First-principles data

Within GGA-PBEsol, tetragonal beryllium selenide [P42/mnm] is found to have a V/N of 17.6 Å3/atom.
rhombohedral Al5As2Sb3 [R3m] was studied in r²SCAN, where its V/N equals 26.8 Å3/atom.